Simulation summary

Task: estimate the r²SCAN result for LuAlO<sub>3</sub> (LuAP) (space group R-3c) (on the lattice of ScAlO3).
Answer: average distance from each atom to its closest neighbor 1.911 Å and average of the 3 shortest interatomic distances from the Lu site 2.153 Å

Q: What does GGA-PBE give for příbramite (CuSbSe2) (space group Pnma) (-1% biaxial strain in the (010) plane)?
A: The cell parameter a is 6.400 Å, the unit-cell parameter b is 4.074 Å, the cell length c is 14.88 Å, the ρ is 5.876 g/cm3, the average distance from each atom to its closest neighbor is 2.471 Å and the minimum first-shell distance around Cu is 2.407 Å.

Q: What does GGA-PBEsol give for Sb<sub>2</sub>GaPAs<sub>2</sub> (space group Imm2)?
A: The density of states N(E) averaged over approximately E<sub>F</sub> ± 0.2 eV is 0.268 states/eV per atom.

Task: estimate the GGA-PBE result for AlGa<sub>4</sub>InP<sub>6</sub> (space group R3).
Answer: harmonic average of the effective mass of holes over crystal directions 0.275 m₀

Task: estimate the SCAN result for CaSrS<sub>2</sub> (space group R-3m).
Answer: average electron effective mass 0.42 m₀

Task: estimate the GGA-PBEsol result for Be<sub>2</sub>HgSTe<sub>2</sub> (space group P3m1).
Answer: atomic volume 23.0 Å³/atom

Q: What does revPBE give for GaIn<sub>2</sub>P<sub>3</sub> (space group P3m1)?
A: The computed E<sub>g</sub> is 0.52 eV.

Q: What does GGA-PBEsol give for B4 magnesium sulfide?
A: The average electron effective mass is 0.25 m₀.